Calculated properties

## orthorhombic Hf₃NiC in Cmcm
PBEsol results
ΔEf: -0.63 eV atom⁻¹

## tetragonal ZnAuAlTe₄ in I4̄
GAM results
remark: doubtful: it includes the strain energy of another functional's geometry
ΔEf: 0.07 eV atom⁻¹

## monoclinic TaW₂ReS₈ in Cm
r2SCAN-L results
remark: doubtful: it includes the strain energy of another functional's geometry
ΔEf: -0.85 eV atom⁻¹

## Mg₂Ni₃Si Laves phase
SCAN results
remark: doubtful: it includes the strain energy of another functional's geometry
ΔEf: -0.49 eV atom⁻¹

## rhombohedral SnSiC₃ in R3m
rev-vdW-DF2 results
ΔEf: 0.90 eV atom⁻¹

## monoclinic ordered Hf₀.₅Ti₀.₅S₂ in C2/m
BEEF-vdW results
ΔEf: -1.48 eV atom⁻¹

## tetragonal Mn₃Co₄ in I4/mmm
MACE-MPA-0 (machine-learned potential) results
ΔEf: 0.01 eV atom⁻¹

## tetragonal AgScSe₂ in P4₂/m
HSE06 results
ΔEf: -1.12 eV atom⁻¹

## trigonal CaMg₅As₄ in P3̄m1
r2SCAN results
ΔEf: -0.95 eV atom⁻¹

## hexagonal VPdS₂ in P6̄m2
MACE-MPA-0 (machine-learned potential) results
ΔEf: -0.70 eV atom⁻¹

## rhombohedral Pt₂Cu₂Zn in R3̄m
r2SCAN+rVV10 results
ΔEf: -0.11 eV atom⁻¹

## tetragonal LaMnSi in P4/nmm
LDA results
remark: doubtful: it includes the strain energy of another functional's geometry
ΔEf: -0.45 eV atom⁻¹